First-principles data

With r2SCAN + SOC, we obtain for K3TlI4 (I4/mmm, No. 139) a spin splitting of the valence band of 0.00 meV, a valence-band spin-splitting coefficient α of 0.00 eV Å, a spin-orbit-induced spin splitting in the conduction band of 0.00 meV and a CB spin-splitting coefficient α of 0.00 eV Å.
Calculations on Cs2AuBr (P4/mmm, No. 123) with r2SCAN + SOC yield a spin splitting of the valence band of 0.00 meV, a valence-band spin-splitting coefficient α of 0.00 eV Å, a spin-orbit-induced spin splitting in the conduction band of 0.00 meV and a CB spin-splitting coefficient α of 0.00 eV Å.
With r2SCAN + SOC, we obtain for Ca2I3Cl (C2/m, No. 12) a spin splitting of the valence band of 0.00 meV, a valence-band spin-splitting coefficient α of 0.00 eV Å, a spin-orbit-induced spin splitting in the conduction band of 0.00 meV and a CB spin-splitting coefficient α of 0.00 eV Å.
Calculations on SrPa2S6 (P-31m, No. 162) with r2SCAN + SOC yield a spin splitting of the valence band of 0.00 meV, a valence-band spin-splitting coefficient α of 0.00 eV Å, a spin-orbit-induced spin splitting in the conduction band of 0.00 meV and a CB spin-splitting coefficient α of 0.00 eV Å.